## SrPbBiTaO6 (Amm2), 2 + 2 superlattice
PBEsol results
Sr–neighbour distance averaged over the 3 closest atoms: 2.469 Å